Simulation summary

crystal; space group; system; theory; ground-state Bader charge of Mg [e]; shift in the QTAIM atomic charge of Mg from its value in the defect-free crystal [e]
MgO; Fm-3m; Al on Mg's site next to interstitial H, charge 0, atom: Mg with 1 H at 1.72 Å and 6 O at 2.04 to 2.60 Å, 1.7 Å from the defect; r2SCAN meta-GGA; 1.66; -0.01